Computed values

When an O atom (bonded to 1 In, 1 Ga and 1 Zn at 1.82 to 2.11 Å) in amorphous InGaZnO4 of low density (4.75 g/cm³) (defect-free, quenched sample 2) is calculated with r²SCAN with semicore states (remark: such values missed their lab check; a learned potential made the glass), the quadrupole coupling C_Q of ¹⁷O is 5.55 MHz.